Calculated properties

When Zn₃Ni₂La₄ (C2/m, no. 12) is calculated with DFT-r2SCAN, the width of hyperbolic range is 0.00 eV and the mean interband ε2 from 800 to 2500 nm is 46.

We ran DFT-r2SCAN on Al₄Au₄La₃ (Immm, no. 71) and found that its width of hyperbolic range is 0.00 eV and its mean interband ε2 from 800 to 2500 nm is 33.

When Pd3Au2B (Immm) is calculated with DFT-r2SCAN, the width of hyperbolic range is 0.00 eV and the mean interband ε2 from 800 to 2500 nm is 34.

When Y3Cu3Ga8 (Immm) is calculated with DFT-r2SCAN, the width of hyperbolic range is 0.00 eV and the mean interband ε2 from 800 to 2500 nm is 40.